Calculated properties

## S1 Zn1 (F-43m), Cu replacing Zn at a full screw dislocation, Burgers vector 1/2⟨110⟩, line along ⟨110⟩, core structure: shuffle set, in the middle of a six-membered ring, one defect per 15.2 Å of line
r²SCAN results
remark: this method missed its lab check in Si
defect–dislocation binding energy at E_F = E_V + 0.12 eV, positive for attraction: 0.47 eV
defect–dislocation binding energy at E_F = E_V + 2.52 eV, positive for attraction: 0.27 eV

## C1 Si1 (P63mc), Li interstitial at the Si core of the vacancy-type Frank partial, polytype 4H, Burgers vector b = 1/4[0001], line sense ⟨11-20⟩, fault lying in (0001), best core structure located, defects 12.3 Å apart along the core
HSE06 on r²SCAN geometries results
remark: the same calculation in r2SCAN missed its lab check in Si; the clean core has a lower form, which was corrected for
defect–dislocation binding energy for q = +1, positive for attraction: 1.38 eV

## In1 P1 (F-43m), Te_P at the P core of the 30° Shockley partial dislocation, Burgers vector 1/6⟨112⟩, line along ⟨110⟩, glide plane (111), core structure: glide set, with its core atoms paired along the line, one defect per 16.7 Å of line
r²SCAN results
remark: this method missed its lab check in Si; includes the potential of a charged line, which depends on the cell
defect–dislocation binding energy at E_F = E_V + 0.49 eV, positive for attraction: 0.10 eV
defect–dislocation binding energy at E_F = E_V + 0.99 eV, positive for attraction: 0.93 eV

## As1 Ga1 (F-43m), beryllium interstitial at the As-core 90-degree Shockley partial, Burgers vector 1/6⟨112⟩, line along ⟨110⟩, glide plane (111), core structure: glide set, with the double-period reconstruction, one defect per 16.0 Å of line
HSE06 on r²SCAN geometries results
remark: the same calculation in r2SCAN missed its lab check in Si; includes the potential of a charged line, which depends on the cell
defect–dislocation binding energy at E_F = E_V + 0.25 eV, positive for attraction: 0.63 eV
defect–dislocation binding energy at E_F = E_V + 1.11 eV, positive for attraction: 2.93 eV

## Al1 Sb1 (F-43m), Si_Sb at the Sb core of the 30° Shockley partial dislocation, Burgers vector 1/6⟨112⟩, line along ⟨110⟩, glide plane (111), core structure: glide set, with its core atoms paired along the line, one defect per 17.5 Å of line
dielectric-dependent r²SCAN hybrid on r²SCAN geometries results
remark: the same calculation in r2SCAN missed its lab check in Si; includes the potential of a charged line, which depends on the cell
defect–dislocation binding energy for q = -1, positive for attraction: 0.41 eV

## Si (Fd-3m), substitutional Se on the Si site at the interstitial-type Frank partial dislocation, Burgers vector 1/3⟨111⟩, line along ⟨110⟩, fault plane (111), core structure: 5/7 ring, with every atom fourfold, one defect per 15.4 Å of line
HSE06 on r²SCAN geometries results
remark: the same calculation in r2SCAN missed its lab check
defect–dislocation binding energy at E_F = E_V + 0.19 eV, positive for attraction: 0.75 eV
defect–dislocation binding energy at E_F = E_V + 0.8 eV, positive for attraction: 1.58 eV

## Cd1 Te1 (F-43m), Al on Cd's site at the Te core of the Frank partial of interstitial type, 1/3⟨111⟩ partial dislocation, line along ⟨110⟩, fault in the (111) plane, core configuration of lowest energy found, periodic images of the defect 18.5 Å apart along the line
r²SCAN results
remark: this method missed its lab check in Si; includes the potential of a charged line, which depends on the cell
defect–dislocation binding energy at E_F = E_V + 0.27 eV, positive for attraction: 0.39 eV
defect–dislocation binding energy at E_F = E_V + 1.13 eV, positive for attraction: 1.04 eV

## Ge (Fd-3m), Cu interstitial at the 90° Shockley partial dislocation, Burgers vector 1/6⟨112⟩, line along ⟨110⟩, glide plane (111), core structure: glide set, with the single-period reconstruction, one defect per 16.1 Å of line
r²SCAN results
remark: this method missed its lab check in Si; the clean core has a lower form, which was corrected for
defect–dislocation binding energy at E_F = E_V + 0.02 eV, positive for attraction: 0.50 eV
defect–dislocation binding energy at E_F = E_V + 0.25 eV, positive for attraction: 0.96 eV

## Ga1 N1 (P63mc), Ga-site Ge at a full basal ⟨a⟩ screw dislocation, Burgers vector 1/3⟨11-20⟩, line along ⟨11-20⟩, core structure: shuffle set, in the middle of a six-membered ring, one defect per 12.7 Å of line
r²SCAN results
remark: this method missed its lab check in Si
defect–dislocation binding energy at E_F = E_V + 0.16 eV, positive for attraction: 0.10 eV
defect–dislocation binding energy at E_F = E_V + 2.15 eV, positive for attraction: 0.23 eV

## Ga1 Sb1 (F-43m), phosphorus on the antimony sublattice at the Ga-core 30° Shockley partial dislocation, Burgers vector 1/6⟨112⟩, line along ⟨110⟩, glide plane (111), core structure: glide set, with its core atoms paired along the line, one defect per 17.3 Å of line
r²SCAN results
remark: this method missed its lab check in Si
defect–dislocation binding energy for q = 0, positive for attraction: 0.20 eV

## Ta (Im-3m), substitutional Pd on the Ta site at the 1/2⟨111⟩ screw dislocation, 1/2⟨111⟩ dislocation, line along ⟨111⟩, one defect every 8.5 Å along the dislocation
r²SCAN on PBEsol geometries results
remark: this method missed its lab check; only the best place tried, as it's hardly bound or is repelled
binding energy to the dislocation (positive = attractive): -0.06 eV

## Pt (Fm-3m), substitutional Nb (Pt site) at the 1/2⟨110⟩ dislocation of 60° character, b = 1/2⟨110⟩, ξ ∥ ⟨110⟩, (111) glide plane, defect repeated periodically every 8.3 Å along the line
r²SCAN on PBEsol geometries results
remark: this method missed its lab check in other metals
binding energy to the dislocation (positive = attractive): 0.08 eV

## Nb (Im-3m), interstitial N at the 1/2⟨111⟩ screw dislocation, Burgers vector 1/2⟨111⟩, line along ⟨111⟩, one defect per 8.5 Å of line
RPBE on PBEsol geometries results
remark: the same calculation in r2SCAN missed its lab check in other metals
binding energy to the dislocation (positive = attractive): 0.16 eV

## Al1 As1 (F-43m), interstitial Cu at the Al core of the 60° perfect dislocation, Burgers vector 1/2⟨110⟩, line along ⟨110⟩, glide plane (111), core structure: glide set, with a 5/7 ring and a single period, one defect per 16.1 Å of line
HSE06 on r²SCAN geometries results
remark: the same calculation in r2SCAN missed its lab check in Si; includes the potential of a charged line, which depends on the cell
segregation energy from the bulk (charge state +1) to the dislocation core (charge state -1), Fermi level at mid-gap, sign chosen so that positive means attraction: 0.37 eV
defect–dislocation binding energy for q = +1, positive for attraction: 0.17 eV
defect–dislocation binding energy for q = -1, positive for attraction: 2.57 eV

## Al1 N1 (P63mc), Co replacing Al at an edge-type threading dislocation with an a-type Burgers vector, Burgers vector 1/3⟨11-20⟩, line along [0001], glide plane (1-100), core structure: 4 ring, one defect per 10.0 Å of line
HSE06 on r²SCAN geometries results
remark: the same calculation in r2SCAN missed its lab check in Si; the clean core has a lower form, which was corrected for
defect–dislocation binding energy for q = -1, positive for attraction: 1.27 eV
defect–dislocation binding energy for q = +1, positive for attraction: 1.40 eV
defect–dislocation binding energy for q = 0, positive for attraction: 1.22 eV

## Mo (Im-3m), Au on Mo's site at the ⟨100⟩ edge dislocation, Burgers vector ⟨100⟩, line along ⟨011⟩, glide plane (011), one defect per 8.9 Å of line
r²SCAN on PBEsol geometries results
remark: this method missed its lab check in other metals
binding energy to the dislocation (positive = attractive): 1.60 eV

## As1 B1 (F-43m), indium on the boron sublattice at the As-core 30° Shockley partial dislocation, Burgers vector 1/6⟨112⟩, line along ⟨110⟩, glide plane (111), core structure: glide set, with its core atoms paired along the line, one defect per 13.5 Å of line
HSE06 on r²SCAN geometries results
remark: the same calculation in r2SCAN missed its lab check in Si
defect–dislocation binding energy at E_F = E_V + 0.12 eV, positive for attraction: 1.29 eV
defect–dislocation binding energy at E_F = E_V + 1.16 eV, positive for attraction: 1.29 eV

## C (Fd-3m), Ti_C at the 90° Shockley partial, Burgers vector 1/6⟨112⟩, line along ⟨110⟩, glide plane (111), core structure: glide set, with the double-period reconstruction, one defect per 10.1 Å of line
r²SCAN results
remark: this method missed its lab check in Si
defect–dislocation binding energy for q = 0, positive for attraction: 4.06 eV
defect–dislocation binding energy for q = -1, positive for attraction: 5.11 eV

## Al (Fm-3m), Ga on Al's site at the 1/2⟨110⟩ 60° dislocation, Burgers vector 1/2⟨110⟩, line along ⟨110⟩, glide plane (111), one defect per 8.5 Å of line
RPBE on PBEsol geometries results
remark: the same calculation in r2SCAN missed its lab check
binding energy to the dislocation (positive = attractive): 0.11 eV

## W (Im-3m), Fe solute substituting for W at the 71° mixed dislocation with Burgers vector 1/2⟨111⟩, b = 1/2⟨111⟩, ξ ∥ ⟨111⟩, (110) glide plane, defect repeated periodically every 8.2 Å along the line
RPBE on PBEsol geometries results
remark: the same calculation in r2SCAN missed its lab check
binding energy to the dislocation (positive = attractive): 1.04 eV

## GaP (F-43m), Cu on Ga's site at the Ga core of the 30° Shockley partial, Burgers vector 1/6⟨112⟩, line along ⟨110⟩, glide plane (111), core structure: glide set, with its core atoms paired along the line, one defect per 15.4 Å of line
r²SCAN results
remark: this method missed its lab check in Si
segregation energy from the bulk (charge state -2) to the dislocation core (charge state 0), Fermi level at mid-gap, sign chosen so that positive means attraction: 0.63 eV
defect–dislocation binding energy for q = 0, positive for attraction: 1.66 eV
defect–dislocation binding energy for q = -1, positive for attraction: 0.23 eV
defect–dislocation binding energy for q = -2, positive for attraction: -0.12 eV